First-principles data

reaction Ru(dmpd)2* → Ru(CH3C(CH)CHC(CH2)CH3)(dmpd)* + H* on Ru(0001) precovered with 7.5 NH per nm², 1.59 nm² cell, dmpd: 2,4-dimethylpentadienyl; RPBE//rev-vdW-DF2 (remark: the barrier may be too high, as the path starts above the reactants' lowest state); E_a,app (from the gas-phase reactant) 2.84 eV
the reaction MoCl4* → MoCl3* + Cl* on Mo(110) precovered with 8.0 Cl per nm², 1.12 nm² cell; r2SCAN+rVV10//rev-vdW-DF2 (remark: the same calculation in rev-vdW-DF2 missed its lab check on clean surfaces' barriers; the barrier may be far too high, as the path may not begin at the reactant's lowest pose; any barrier to entering the layer is left out); E_a,app (from the gas-phase reactant) -0.17 eV
SiH3OC(CH3)(CHC(CH3)(O))* → SiH3* + acac* on Cu(111), acac: acetylacetonate; rev-vdW-DF2 (remark: this method missed its lab check; it probably has a faster way to split); E_a,app (from the gas-phase reactant) -0.18 eV
SiCl2(a) → SiCl(a) + Cl(a) on Si-terminated C54-TiSi2(111) with 17.6 atoms/nm² of predeposited Si, 1.36 nm² cell; r2SCAN+rVV10//rev-vdW-DF2 (remark: the same calculation in rev-vdW-DF2 missed its lab check on clean surfaces' barriers; the layer has a lower arrangement that the search missed; the surface itself rearranges; the layer rearranges into a lower form than its reference; the search may have missed a lower arrangement of the layer); E_a,app (from the gas-phase reactant) -2.25 eV; ΔE_TS relative to the clean surface (gas-phase reference for both) -0.65 eV